First-principles data

r2SCAN gives amorphous InGaZnO4 (quenching rate = 3 K/ps) with one O atom replaced by N (charge +1, as N bonded to an O, with O bonded to Zn at 1.99 Å, In at 2.30 Å, and N bonded to Ga at 1.96 Å, Zn at 1.97 Å, In at 2.19 Å) (remark: a learned potential made the glass) a O-N bond length of 1.500 Å, a highest harmonic wavenumber of the defect's atoms, with the host held of 801 cm-1, a Bader charge of that O of -0.88 e and a Bader charge of that N of -0.88 e.